We ran r²SCAN+U on Mo15CrY16O48 [P-1] and found that its largest atomic moment is 2.40 μB, its magnetisation is 0.00 T and its lead of parallel spins over the best other order is -55 meV per magnetic atom.
When Zr8C4O3 [R-3m] is calculated with DFT-LDA, the net moment is 0.0 μB/atom.